DFT results

Crystal & Space group & System & Theory & Remark & Result \\
\hline
slab of Si$_{0.5}$Ge$_{0.5}$(100)-(2×1) with one H at each end of every surface dimer & - & recoil ejection of GeH from the surface, kick along the outward normal to the group GeH as a whole, which has 1 Ge-Ge and 2 Ge-Si bonds to the surface and whose Ge lies 1.46 Å below the highest atom, 1.22 nm² cell at 0 K & DFT (r2SCAN) & Bader's method divides the host's own bonds unreliably & atoms-in-molecules (AIM) charge on the kicked Ge before the impulse 0.10 e; average net atomic charge (Bader) per Ge atom bonded to it before the recoil is applied -0.13 e; average net atomic charge (Bader) per Si atom bonded to it before the recoil is applied 0.48 e \\
first activated complex formed when an aqueous OH⁻ ion breaks the germanium–silicon bond of the SiGe model compound GeH(SiH$_{3}$)F-SiH$_{3}$ & - & 3 further explicit waters, etchant at 1 mol/L, associative path; at this point: Ge-O forms and 2 H transfers & B3LYP-D4/C-PCM & - & interatomic distance r(Ge-Si) for the bond to the departing group 2.394 Å; magnitude of the imaginary wavenumber 803 cm-1; bond-forming Ge–O distance 2.512 Å; bond angle between the attacking and departing groups 88 deg \\
wurtzite AlN with B on 8.33% of the cation sites, with the dopants confined to every second basal plane & - & stress-free, Al44B4N48 cell & r2SCAN+rVV10 & - & effective coordination of Al atoms 4.0; mean bond distance of Al to its bonded neighbours 1.883 Å; effective coordination of B atoms 3.9; mean bond distance of B to its bonded neighbours 1.657 Å; effective coordination of N atoms 3.8; mean bond distance of N to its bonded neighbours 1.850 Å \\
the gas-phase dissociative electron attachment e⁻ + ZrCl2(OH) → ZrCl(OH) + Cl⁻ & - & - & ωB97M-V//ωB97X-D3(BJ) & not checked against measurements; a ground state's spin is unsure & minimum energy thermochemically required for the reaction at 0 K 1.81 eV \\
molybdenum disilicide & #139 & unsupported (101) film with a thickness of 1.78 nm, made, 18 atomic planes, Si termination top and bottom, bulk-truncated d$_{12}$(Si–Mo) = 0.99 Å, 300 K, I ∥ [010] & PBEsol on rescaled r2SCAN geometries & not checked against measurements & ballistic conductance per unit width 8.19 G₀/nm; Sharvin conductance per unit area 0.358 ×10¹⁵ S/m²; per-area ballistic conductance ratio (G/A)/(G/A)_bulk 3.04; relative conductivity σ/σ$_{bulk}$ (constant-τ approximation, same τ for both) 2.07 \\
amorphous HfO2 with 6.7 OH per nm² & - & F atom (bonded to 2 Hf of the surface) of reacted ClF3 (split into ClF (with no bond to the surface) and 2 × F (on Hf)), coverage 0.84 per nm² & PBEsol ΔSCF on r2SCAN+rVV10 geometries & not checked against measurements; one small patch, and a learned potential made the glass; other products may be lower & F 1s binding energy minus the mean 1s binding energy of the inequivalent F atoms bonded to Cl in gaseous ClF$_{3}$ -4.30 eV \\
[Al(H$_{2}$O)$_{6}$]³⁺(aq) + C$_{2}$H$_{6}$O$_{2}$(aq) ⇌ [Al(C$_{2}$H$_{6}$O$_{2}$)(H$_{2}$O)$_{5}$]³⁺(aq) + H$_{2}$O & - & ligand, in any protonation state: ethylene glycol & ωB97M-V/SMD//B3LYP-D4 with 12 explicit outer waters plus a DLPNO-CCSD(T) correction found without them & the same calculation in ωB97M-V/SMD missed its lab check; the method's mean absolute error on like measurements is 2.3 log units & base-10 logarithm of the binding constant K at 25 °C -1.7 \\
polar orthorhombic (Pca21) Hf0.5Zr0.5O2 with Ga on 6.25% of the cation sites and compensating vacancies on 1.56% of the O sites & - & (111) film at -1% biaxial strain, one quasi-random Hf15Zr15Ga2O63 cell, single domain, axis 1 the long one and 3 along the polarization as counted from fluorite & DFT (PBEsol) & not checked against measurements & piezoelectric strain coefficient d$_{33}$,f of a clamped thin film, normal to the film plane -6.85 pm/V \\
α-Al2O3 & R-3c & vacancy of O next to interstitial H, charge -3, atom: O with 3 Al at 1.75 to 1.84 Å, 2.9 Å from the defect & PBEsol ΔSCF on r2SCAN geometries & such values missed their lab check & E$_{B}$(O 1s) − E$_{B}$(O 1s, perfect crystal) -2.35 eV \\
N dangling bond (backed by three Ga) with O in place of the N near the interface of Al2O3 on GaN(0001) & - & 1.2 Å deep in GaN, interface 2, N-face (000-1) GaN/Al$_{2}$O$_{3}$ & hybrid DFT (HSE06) & one site in one model; not checked against measurements & passivation reaction energy (negative if exothermic) exchanging atoms with O2 molecules and N2 molecules (Fermi level at mid-gap of GaN) -4.12 eV \\
wurtzite AlN with Lu on 16.7% of the cation sites & - & stress-free, one quasi-random Al40Lu8N48 cell, uniform polarization reversal through the layered hexagonal structure & HSE06 on r2SCAN+rVV10 geometries & not checked against measurements & ferroelectric switching energy barrier 204.8 meV per formula unit \\
bare silicon (001) wafer surface, 2×1 reconstructed & - & reaction SiH3CH3(g) → SiH2CH3* + H* (dissociative adsorption) at facing atoms of two dimer rows (bare Si and bare Si), 2.36 nm² slab cell & transition-state theory on HSE06-D3(BJ)//r2SCAN+rVV10 & r2SCAN+rVV10 missed its lab check on barriers; a lower path may exist; a state with two lone dangling bonds may have a lower, spin-polarized form & log10 of the number of barrier crossings per second per free site from the gas at 1 Torr, 1000 °C 4.4 \\